First-principles data

the gas-phase dissociative ionization e⁻ + S(NHMe)(NEtMe) → S(NEtMe) + NHMe⁺ (rearranged) + 2 e⁻; r²SCAN-D4//ωB97X-D3(BJ) (remark: not checked against measurements); thermochemical threshold energy at 0 K: 8.18 eV
gas-phase dissociative electron attachment e⁻ + Pt(OH)(dmap) → Pt(OH)⁻ + dmap, dmap: 1-dimethylamino-2-propoxo; B2GP-PLYP-D3(BJ)//ωB97X-D3(BJ) (remark: not checked against measurements); thermochemical threshold energy at 0 K: 2.48 eV
gas-phase dissociative electron attachment e⁻ + CrCp(OH) → CrCp⁻ + OH; ωB97M-V//ωB97X-D3(BJ) (remark: not checked against measurements); thermochemical threshold energy at 0 K: 3.64 eV
process AsCl<sub>2</sub>(NiPr<sub>2</sub>)(g) + e⁻ → AsCl(NiPr<sub>2</sub>)(g) + Cl⁺(g) + 2e⁻; B2GP-PLYP-D3(BJ)//ωB97X-D3(BJ) (remark: not checked against measurements); thermochemical threshold energy at 0 K: 16.18 eV
the gas-phase dissociative electron attachment e⁻ + YCl2(OSiMe3) → YCl2 + OSiMe3⁻; PBE0-D3(BJ)//ωB97X-D3(BJ) (remark: not checked against measurements); thermochemical threshold energy at 0 K: 2.90 eV
gas-phase dissociative electron attachment e⁻ + BCl<sub>2</sub>(hfac) → BCl<sub>2</sub> + hfac⁻, hfac: hexafluoroacetylacetonato; ωB97M-V//ωB97X-D3(BJ) (remark: not checked against measurements); thermochemical threshold energy at 0 K: 1.56 eV
gas-phase ion-pair formation e⁻ + SiMe2(OEt)2 → SiMe(OEt)2⁺ + CH3⁻ + e⁻; CCSD(T)//ωB97X-D3(BJ) (remark: not checked against measurements); thermochemical threshold energy at 0 K: 9.77 eV
gas-phase dissociative electron attachment e⁻ + SeMe(tBu) → Se(tBu) + CH3⁻; CCSD(T)//ωB97X-D3(BJ) (remark: not checked against measurements); thermochemical threshold energy at 0 K: 2.60 eV
gas-phase ion-pair formation e⁻ + Co(MeCp)(chd) → Co(MeCp)⁻ + chd⁺ + e⁻, chd: 1,3-cyclohexadiene; r²SCAN-D4//ωB97X-D3(BJ) (remark: not checked against measurements; the double hybrid and the other functionals disagree); thermochemical threshold energy at 0 K: 10.08 eV
the gas-phase dissociative ionization e⁻ + MoCl(NCMe)2 → MoCl(NCMe) + MeCN⁺ + 2 e⁻, NCMe: acetonitrile; PBE0-D3(BJ)//ωB97X-D3(BJ) (remark: not checked against measurements; a ground state's spin is unsure); thermochemical threshold energy at 0 K: 13.76 eV
the gas-phase dissociative electron attachment e⁻ + Zr(OMe)4(PH3) → Zr(OMe)4⁻ + PH3; B2GP-PLYP-D3(BJ)//ωB97X-D3(BJ) (remark: not checked against measurements); thermochemical threshold energy at 0 K: 0.78 eV
the gas-phase ion-pair formation e⁻ + SeH(NHtBu) → SeH⁻ + NHtBu⁺ (rearranged) + e⁻; PBE0-D3(BJ)//ωB97X-D3(BJ) (remark: not checked against measurements); thermochemical threshold energy at 0 K: 5.06 eV
the gas-phase dissociative electron attachment e⁻ + Ru(CO)2(tBu-dad) → Ru(CO)(tBu-dad)⁻ + CO, tBu-dad: 1,4-di-tert-butyl-1,4-diazabutadiene; r²SCAN-D4//ωB97X-D3(BJ) (remark: not checked against measurements; a ground state's spin is unsure); thermochemical threshold energy at 0 K: 1.12 eV
the gas-phase dissociative electron attachment e⁻ + MnCpF → MnCp + F⁻; CCSD(T)//ωB97X-D3(BJ) (remark: not checked against measurements); thermochemical threshold energy at 0 K: 2.13 eV
dissociative ionization of gaseous Fe(CO)<sub>3</sub>(PF<sub>3</sub>) by electron impact to give Fe(CO)<sub>2</sub>(PF<sub>3</sub>) + CO⁺ + 2 e⁻; r²SCAN-D4//ωB97X-D3(BJ) (remark: not checked against measurements; the double hybrid and the other functionals disagree; a ground state's spin is unsure); thermochemical threshold energy at 0 K: 15.66 eV
gas-phase dissociative ionization e⁻ + Mg(OH)(dmap) → Mg(dmap) + OH⁺ + 2 e⁻, dmap: 1-dimethylamino-2-propoxo; r²SCAN-D4//ωB97X-D3(BJ) (remark: not checked against measurements); thermochemical threshold energy at 0 K: 17.72 eV